Simulation summary

Q: What does LAK on r²SCAN geometries give for a Ga atom (bonded to 5 O; to 4 O without the defect; 2.49 Å from the defect) at interstitial H (charge +1; as a hydroxyl; nearest metals Ga at 2.4 Å, Ga at 2.5 Å, Ga at 2.5 Å, Ga at 2.7 Å and Ga at 2.8 Å) in glassy Ga₂O₃ (remark: such values missed their lab check; a learned potential made the glass)?
A: The C_Q(⁷¹Ga) is -19.6 MHz.

Q: What does optB88-vdW//rev-vdW-DF2 give for the surface reaction MoOCl₂_ads → MoOCl_ads + Cl_ads on single-crystal Mo(110) (remark: the same calculation in rev-vdW-DF2 missed its lab check)?
A: The barrier height from the adsorbed reactant to the transition state is 0.14 eV.

Q: What does a collision-limit estimate on ωB97M-V//PBE0-D3(BJ) with Lindemann falloff give for the gas-phase reaction CH3C(CH3)O → CH3C(CH2)O + H (remark: not checked against measurements)?
A: The upper-limit log10 k (k in s⁻¹) at 300 °C with 100 Pa of N₂ as bath gas is -19.7.

Q: What does ωB97M-V/SMD//B3LYP-D4 give for the intermediate in the aqueous oxidation of the Si-Si bond of SiH2(SiH3)-SiH3 (a cluster model of silicon) by HO2⁻ (3 further explicit waters, etchant at 1 mol/L, multistep oxidation; at this point: with the bond whole)?
A: The Si(central)–Si(leaving) Wiberg index is 0.93, the partial charge on the central Si from IAO population analysis is 0.14 e and the intrinsic atomic orbital (IAO) charge of the departing silicon is 0.53 e.

Q: What does optB86b-vdW give for a three-layer WS₂/MoS₂/WS₂ van der Waals heterostructure with the bottom-to-top stacking sequence AbA CaC AbA (registry given bottom first, anions in caps, strained to a shared lattice constant a) (remark: not checked against measurements)?
A: The valence band maximum with respect to the top-surface vacuum level is -5.504 eV and the conduction-band minimum (CBM) measured from the upper-surface vacuum level is -4.404 eV.

Task: estimate the RPBE-D3//r²SCAN+rVV10 result for B2H6 adsorbed on amorphous Al2O3 with 7.2 F per nm² (coverage 0.90 per nm², intact) (remark: not checked against measurements; one small patch, and a learned potential made the glass; the surface is metastable, as it has a lower form).
Answer: binding energy to the surface (negative if bound) -0.49 eV

Q: What does HSE06 on r²SCAN+rVV10 geometries give for the 180° domain wall on (10-10) in wurtzite CuI (the zigzag inversion boundary IDB*) (remark: not checked against measurements; small changes of the gap are unreliable)?
A: The calculated VBM–CBM gap (of a single domain, on the supercell's k-mesh) is 2.6 eV, the calculated VBM–CBM gap (with the walls, on the supercell's k-mesh) is 2.6 eV, the valence-band offset relative to a single domain is -0.06 eV and the E_c − E_c(single domain) is -0.09 eV.

Task: estimate the r²SCAN+rVV10 result for a 5-layer stack of BN in Ab Bc Ab Bc Cb stacking (registry given bottom first, anions in caps).
Answer: interlayer spacing between layers 1 and 2 from the bottom (nearest atomic planes) 3.276 Å, interlayer spacing between layers 2 and 3 from the bottom (nearest atomic planes) 3.261 Å, interlayer spacing between layers 3 and 4 from the bottom (nearest atomic planes) 3.262 Å and interlayer spacing between layers 4 and 5 from the bottom (nearest atomic planes) 3.289 Å